{"formula": "L12 Pt3Ag", "sg": "Pm-3m", "case": "Sr substituting for Ag, 1 in 8", "xc": "DFT-r2SCAN", "substitution energy [eV]": -0.86}